Simulation summary

Formula; Space group; Functional; Result
Ni8In2P; P4/mmm; r2SCAN meta-GGA; "plasma frequency 2.76 eV; rms Fermi velocity 2.62 ×10⁵ m/s; resistivity times mean free path 20.8 ×10⁻¹⁶ Ω m²; lowest plasma frequency 2.30 eV; highest plasma frequency 2.96 eV; resistivity times mean free path along best axis 19.0 ×10⁻¹⁶ Ω m²"
AlTi7N8; Fm-3m; r2SCAN meta-GGA; "plasma frequency 5.58 eV; rms Fermi velocity 5.21 ×10⁵ m/s; resistivity times mean free path 8.83 ×10⁻¹⁶ Ω m²"
RhPtZnAl; P4mm; r2SCAN meta-GGA; "plasma frequency 5.33 eV; rms Fermi velocity 7.32 ×10⁵ m/s; resistivity times mean free path 14.4 ×10⁻¹⁶ Ω m²; lowest plasma frequency 4.40 eV; highest plasma frequency 5.74 eV; resistivity times mean free path along best axis 11.9 ×10⁻¹⁶ Ω m²"
Ba4RhRe2O12; R3m; r2SCAN meta-GGA; "plasma frequency 0.36 eV; rms Fermi velocity 0.64 ×10⁵ m/s; resistivity times mean free path 250 ×10⁻¹⁶ Ω m²; lowest plasma frequency 0.30 eV; highest plasma frequency 0.39 eV; resistivity times mean free path along best axis 219 ×10⁻¹⁶ Ω m²"